| formula | space group | theory | result |
|---|---|---|---|
| SnMoSe4 | Cm | LDA | DOS within ~0.2 eV of E_F 0.464 states/eV per atom |
| Sn2Ge7Si7 | Pm | r2SCAN | cell parameter a 6.935 Å; b-axis lattice constant 3.994 Å; unit cell dimension c 13.22 Å |